DFT results

At the HSE06 hybrid DFT level, NiZnAs in F-43m shows a N(E) within ~0.4 eV of E_F of 0.332 states/eV per atom.

At the optB88-vdW level, rhombohedral BaBiO3 in R-3 (+3.38% shear strain between [1-100] and [0001]) (remark: doubtful: the cells may differ in a second way, such as a distortion that only some of them made, so their differences needn't come from the stated change) shows a minimum optical phonon frequency ω_min at the Γ point (imaginary modes negative) of 79.66 1/cm.

According to HSE06 hybrid DFT, ZnCuSi in F-43m has a N(E) within ~0.2 eV of E_F of 0.259 states/eV per atom and a Fermi-surface average of v_F of 12.26 10⁵ m/s.

According to LC-ωPBE, ZnS (zinc sulfide) in P3m1 (+5.4% shear, axes [0001] and [1-100]) has a calculated bandgap energy of 8.29 eV. Measurements on unstrained ZnS (phase not stated) find a band gap of 3.7 eV (298 K).